Formula & Space group & System & Functional & Result \\
\hline
Li3TlTe3 & Pm-3m & - & MACE-MPA-0 (machine-learned potential) & G$_{H}$ 10.45 GPa; Hill Young's modulus E$_{H}$ 28.02 GPa; stiffness matrix element C11 51.10 GPa; stiffness matrix element C12 18.53 GPa; stiffness matrix element C44 7.70 GPa \\
PtHgSn(110) slab & F-43m & 6.8 Å film & PBEsol & work function Φ 4.6 eV \\
Si7Sb & R-3m & far pair & GFN1-xTB (tight binding) & pair interaction energy (negative = attractive) 0.298 eV \\
InBTeF4 & F-43m & - & PBE & D(E) averaged from about 0.4 eV below to about 0.4 eV above E$_{F}$ 0.170 states/eV per atom \\